Calculations on Y2CoNiC (P4/mmm) with r2SCAN meta-GGA yield a principal EFG component V_zz at the Y site of -16.7 ×10²¹ V/m², a quadrupole asymmetry parameter for yttrium of 0.12, a principal EFG component V_zz at the Co site of -8.75 ×10²¹ V/m², a quadrupole asymmetry parameter for cobalt of 0.00, an absolute value of eQV_zz/h at the cobalt nucleus of 88.9 MHz and a highest-frequency Co NQR line of 19.0 MHz.